## MnNiN2 in I-42d, (110) surface, 4.5 Å slab
hybrid DFT (HSE06) results
electron work function: 4.9 eV

## BaPt2CuGa4 in R-3m, (10-10) surface, 4.9 Å slab
r²SCAN+SOC results
electron work function: 3.8 eV

## Au2Cu in P-62m, (10-10) surface, 6.5 Å slab
vdW-DF-C09 results
electron work function: 5.0 eV

## Ta2WN3 in P-6m2, (11-20) surface, 4.4 Å slab
DFT (PBEsol) results
electron work function: 4.2 eV

## Pd3CuGa2 in Ibam, (010) surface, 19.7 Å slab
HSE12s results
electron work function: 4.7 eV

## ZrTaSi in P4/nmm, (100) surface, 7.6 Å slab
DFT (PBEsol) results
electron work function: 4.1 eV

## Ti3GaO in Cmcm, (110) surface, 5.9 Å slab
hybrid DFT (HSE06) results
electron work function: 3.5 eV

## BaAuNiSn2 in P4/nmm, (100) surface, 7.0 Å film
r²SCAN+rVV10 results
electron work function: 3.5 eV